At the r2SCAN+U level, Fe4Mo3O14 in I-42m shows a magnetisation with spins free to turn of 0.25 T and a lead of the lowest order, collinear or not, over parallel spins of 164 meV per magnetic atom.
According to r2SCAN+U, Cu₅FeSc₄Ga₂O₁₃ in P6̄m2 has a magnetisation with spins free to turn of 0.00 T and a net moment per magnetic atom with spins free to turn of 0.00 μB.
At the r2SCAN level, FeGaN₂ in P3m1 shows a magnetisation with spins free to turn of 0.00 T and a net moment per magnetic atom with spins free to turn of 0.00 μB.
At the r2SCAN+U level, Fe₄In₂O₉ in R3̄c shows a magnetisation with spins free to turn of 0.22 T and a net moment per magnetic atom with spins free to turn of 0.82 μB.
According to r2SCAN, Mn₂ZnAl in P4/mmm has a magnetisation with spins free to turn of 0.00 T and a lead of the lowest order, collinear or not, over parallel spins of 50 meV per magnetic atom.
According to r2SCAN+U, Na₇TaMo₄Tc₃O₂₄ in P1 has a magnetisation with spins free to turn of 0.00 T and a net moment per magnetic atom with spins free to turn of 0.00 μB.
According to r2SCAN, LiCuMnSe₂ in P3m1 has a magnetisation with spins free to turn of 0.00 T and a net moment per magnetic atom with spins free to turn of 0.00 μB.
According to r2SCAN+U, Sr8Ti5Re3O24 in Pm-3m has a magnetisation with spins free to turn of 0.00 T and a lead of the lowest order, collinear or not, over parallel spins of 168 meV per magnetic atom.
According to r2SCAN+U, Sr₈ScAl₃Ru₄O₂₄ in Pm3̄m has a magnetisation with spins free to turn of 0.01 T and a lead of the lowest order, collinear or not, over parallel spins of 64 meV per magnetic atom.
At the r2SCAN level, Mn₂Ir₂Al in I4/mmm shows a magnetisation with spins free to turn of 0.00 T and a lead of the lowest order, collinear or not, over parallel spins of 352 meV per magnetic atom.
At the r2SCAN level, MnAl₃ in Pm3̄m shows a magnetisation with spins free to turn of 0.41 T and a lead of the lowest order, collinear or not, over parallel spins of 90 meV per magnetic atom.
At the r2SCAN+U level, RbFe₃O₅ in Fm3̄ shows a magnetisation with spins free to turn of 0.00 T and a lead of the lowest order, collinear or not, over parallel spins of 294 meV per magnetic atom.